{"formula": "Ga₂AlNAs₂", "sg": "Imm2", "xc": "PET-OMat-S (machine-learned potential)", "bulk elastic modulus [GPa]": 84}
{"formula": "MoVTe₄", "sg": "P6̄m2", "xc": "rev-vdW-DF2", "magnetization M [μB/atom]": 0.15}
{"formula": "SrAlSn", "sg": "P-6m2", "xc": "PET-OMat-S (machine-learned potential)", "G_Hill [GPa]": 27.03, "E_VRH [GPa]": 66.76, "second-order elastic constant C11 [GPa]": 107.0, "second-order elastic constant C12 [GPa]": 52.74, "second-order elastic constant C13 [GPa]": 6.73, "second-order elastic constant C33 [GPa]": 62.86}
{"formula": "MgTaO₃", "sg": "Pm3̄m", "xc": "MACE-MPA-0 (machine-learned potential)", "bulk elastic modulus [GPa]": 206}